DFT results

Compound & Space group & Theory & Result \\
\hline
Sr$_{3}$CuSb$_{2}$O$_{9}$ & C2/m, No. 12 & r²SCAN+U & Curie–Weiss temperature -54 K \\
MnPd$_{5}$Al$_{2}$ & I4/mmm, No. 139 & r2SCAN meta-GGA & Mn 3d PDOS per atom integrated over occupied states 5.4; DOS-weighted average of E − E$_{F}$ over occupied Mn 3d states -3.37 eV; Pd 4d PDOS per atom integrated over occupied states 9.4; DOS-weighted average of E − E$_{F}$ over occupied Pd 4d states -3.42 eV; Al 3p PDOS per atom integrated over occupied states 2.2; DOS-weighted average of E − E$_{F}$ over occupied Al 3p states -4.42 eV \\
Pd$_{3}$Au$_{4}$Bi & Immm, No. 71 & r2SCAN meta-GGA & ε″ (interband, 3 eV) 11; ε″ (interband, 5 eV) 6.4 \\
Cu2SiSe3 & Cc & r2SCAN meta-GGA & Si-site V$_{zz}$ -2.81 ×10²¹ V/m²; EFG asymmetry parameter η at the Si site 0.74 \\
C$_{16}$H$_{26}$Cl$_{4}$N$_{2}$O$_{8}$Pt & P$\bar{1}$, No. 2 & r²SCAN+rVV10 & C$_{45}$ -3.3 GPa; C$_{46}$ 3.0 GPa; C$_{56}$ -1.4 GPa \\
Ag$_{5}$(PO$_{4}$)Te & P4/nmm, No. 129 & r2SCAN meta-GGA & Te 5s PDOS per atom integrated over occupied states 1.8; centre of gravity of the occupied Te 5s states with respect to the top of the valence band -11.80 eV; Te 5p PDOS per atom integrated over occupied states 4.6; centre of gravity of the occupied Te 5p states with respect to the top of the valence band -3.24 eV \\
NiO$_{2}$ & P6$_{3}$/mmc, No. 194 & r²SCAN+U+rVV10 & electron effective mass in the ab plane 0.92 m_e; electron effective mass along c 1.9 m_e \\
Rb$_{4}$BiPu$_{3}$Se$_{8}$ & R$\bar{3}$m, No. 166 & r²SCAN+rVV10 shifted to the HSE06 gap & calculated absorption threshold measured from the band-gap energy 0.05 eV; lowest photon energy with direct absorption coefficient α$_{dir}$ ≥ 10 μm⁻¹ 3.10 eV; direct absorption coefficient at 589 nm 0.00 per μm; ideal solar cell efficiency for a 0.5 μm thick absorber with direct absorption only 10.5 % \\
C3H12BN & R3m & r²SCAN+rVV10 & energy above hull (E$_{hull}$) 211 meV/atom; crystal binding energy relative to isolated atoms 3.84 eV/atom; mass density 0.94 g/cm^3 \\
NiPS$_{4}$ & C2/m, No. 12 & r²SCAN+rVV10 & modulus of rigidity 28.4 GPa; E 71.0 GPa; Poisson's coefficient ν 0.25; mass density 3.47 g/cm^3; bulk modulus 30.7 GPa; elastic anisotropy index Aᵁ 8.8 \\
C$_{3}$H$_{2}$N$_{6}$O$_{2}$ & P2$_{1}$2$_{1}$2$_{1}$, No. 19 & r²SCAN+rVV10 & calculated energy band gap 3.71 eV \\
SrIrGa$_{2}$ & R$\bar{3}$m, No. 166 & r2SCAN meta-GGA & ε″ (interband, 3 eV) 5.2; ε″ (interband, 5 eV) 5.1 \\
ordered Hf$_{1.5}$Ti$_{0.5}$Zn & P4/mmm, No. 123 & r2SCAN meta-GGA & enthalpy of formation -0.15 eV/atom \\
Ti$_{4}$GaC$_{2}$Se & P$\bar{6}$m2, No. 187 & r2SCAN meta-GGA & colour parameter L* 75; a* 0.00; CIELAB b* 6; CIE 1976 a,b chroma 6 \\
PbCeCuS4 & P21/m & r2SCAN meta-GGA & net magnetic moment μ 0.00 μB/atom \\
Sc$_{2}$Br$_{3}$ & C2/m, No. 12 & r²SCAN+rVV10 & energy separation between the two highest valence bands 0.17 eV \\